formula	space group	case	functional	result	observed
rutile GeO2	No. 136	-	mBJ	theoretical minimum vertical band gap 3.085 eV	band gap = 4.68 eV (rutile)
AlBN2	No. 160	ε_biax = +1% in the (0001) plane, all other strains zero	DFT (PBE)	average nearest-neighbor distance ⟨d_NN⟩ 1.658 Å; minimum first-shell distance around Al 1.825 Å; distance from Al to its farthest first-shell neighbor 1.893 Å	-